DFT results

crystal; symmetry; system; method; remark; formation energy [eV]
Ga3NPAs; P3m1; neutral As interstitial, 36-atom cell, from the pure elements; AM05; doubtful: it includes the strain energy of another functional's geometry; -0.30